[DFT (r2SCAN)] 4H-SiC, Si_{C}–F_{C}, 4H host, C1-symmetric defect of net charge -1 (remark: the structure may be metastable in r2SCAN): F–Si bond length at the defect = 1.596 angstrom, total magnetic moment (spin contribution) = 0 μB